Computed values

LAK on r2SCAN geometries gives an O atom (bonded to 2 In, 1 Ga and 1 Zn; 3.59 Å from the defect) at an O vacancy (charge 0; the missing O was bonded to 3 In; nearest metals In at 1.9 Å, In at 2.0 Å, In at 2.1 Å, Zn at 2.9 Å and Ga at 3.4 Å) in amorphous InGaZnO4 (cooled at 3 K/ps) (remark: such values missed their lab check; a learned potential made the glass) a C_Q (e²qQ/h) of ¹⁷O of -2.22 MHz.